DFT results

## CaMg4Ag5 (P4/mmm)
r2SCAN meta-GGA results
real part of the dielectric function at 633 nm: -17
imaginary permittivity ε″ at 633 nm: 13